MS-PBEl gives Pt1 Rh1 Ti1 (Imm2, #44) an average volume per atom of 14.8 Å³/atom. optB88-vdW gives Au2 Cd1 Sn1 Te4 (I-42m, #121) a density of states within about 0.2 eV of the Fermi energy of 0.135 states/eV per atom. HSE06 predicts that CsC2O2 (C2/m) has a calculated band-gap energy of 4.19 eV. optB88-vdW gives Al1 Ge1 Pd5 (P4/mmm, #123) an enthalpy of formation of -0.56 eV per atom. r2SCAN predicts that Au1 Pd1 (Pmmn, #59) has a Hill shear modulus of 41.56 GPa, a modulus of elasticity (Hill average) of 115.3 GPa, a VRH Poisson's ratio of 0.387, a longitudinal sound speed in the polycrystalline material of 3.808 km s⁻¹, a transverse sound velocity vt of the polycrystalline aggregate of 1.637 km s⁻¹ and a Debye temperature ΘD from the average sound velocity of 217.5 K. optB88-vdW predicts that BaPd2Si (R-3m) has a density of states within about 0.2 eV of the Fermi energy of 0.593 states/eV per atom and an average band velocity magnitude at EF of 5.735 10⁵ m/s. PBEsol gives CaZnOS (P63mc) (-1.5% uniaxial strain along [11-20]) a strain energy of 1.240 meV atom⁻¹ and a tension-positive uniaxial stress of -1.573 GPa. PBEsol gives La2 N1 O3 Pt2 (Fmmm, #69) (remark: without LO-TO splitting) a maximum zone-center phonon frequency (no LO-TO splitting) of 796 cm^-1. r2SCAN predicts that Be3 Cd1 Se2 Te2 (R3m, #160) (remark: without LO-TO splitting) has a maximum zone-center phonon frequency (no LO-TO splitting) of 543 cm^-1. r2SCAN gives Fe1 Ni2 Se4 (C2/m, #12) (remark: doubtful) a density of states within about 0.2 eV of the Fermi energy of 0.444 states/eV per atom, a spin polarisation near the Fermi level of -55.25 % and a highest spin magnetic moment among all atomic sites of 3.345 μ_B. r2SCAN+SOC gives Cd1 Co2 P2 (I4/mmm, #139) (under biaxial strain of +0.75% in the (100) plane) a density of states within about 0.2 eV of the Fermi energy of 0.606 states/eV per atom, a strain energy of 1.139 meV atom⁻¹ and an avg. in-plane stress (+ = tension) of 1.903 GPa. HSEsol gives rock-salt barium oxide (Fm-3m, #225) (at p = 2 GPa) a calculated direct band gap of 3.141 eV. Experimentally, BaO (NaCl type, Fm-3m) at ambient pressure has a smallest direct gap of 3.98 eV (single crystal, 2 K, direct gap at X point). r2SCAN predicts that Al1 Ga2 In1 P4 (P-4m2, #115) (under biaxial strain of -0.5% in the (001) plane) has a strain energy of 0.461 meV atom⁻¹ and an avg. in-plane stress (+ = tension) of -0.654 GPa. r2SCAN predicts that Cl2 Cs2 F4 Pt1 (I4/mmm, #139) (uniaxially strained by -2% along [001]) has a low-frequency dielectric constant of 5.9. LDA gives Bi1 La1 O4 (I4_1/a, #88) an enthalpy of formation of -2.34 eV per atom. SevenNet-l3i5 (machine-learned potential) predicts that Ge1 Te4 Zn2 (I-4, #82) has a lowest optical-branch frequency at the BZ center (negative for an imaginary mode) of 58.16 cm^-1. MS1 gives Cd4PbS5 (I4/mmm) an enthalpy of formation of -0.46 eV per atom. TM gives LaPtCu4 (P-6m2) a density of states within about 0.2 eV of the Fermi energy of 0.475 states/eV per atom. MACE-MPA-0+D3(BJ) (machine-learned potential) predicts that antiperovskite Sr3SnO (Pm-3m) (remark: without LO-TO splitting) has a maximum zone-center phonon frequency (no LO-TO splitting) of 232 cm^-1. HISS predicts that Be2 Hg1 Se4 Zn1 (Cm, #8) has a calculated direct band gap of 2.452 eV. HSE12s predicts that Al1 As2 In5 P4 (P3m1, #156) has a calculated band-gap energy of 1.11 eV. r2SCAN gives wurtz-kesterite copper zinc silicon sulfide (under biaxial strain of -1.5% in the (001) plane) a strain energy of 4.061 meV atom⁻¹ and an avg. in-plane stress (+ = tension) of -2.432 GPa. PBEsol predicts that Mo3 V1 (P4/mmm, #123) (remark: without LO-TO splitting) has a maximum zone-center phonon frequency (no LO-TO splitting) of 290 cm^-1. AM05 predicts that As2 Se4 Sr1 (P1, #1) (remark: doubtful: it includes the strain energy of another functional's geometry) has an enthalpy of formation of -0.59 eV per atom.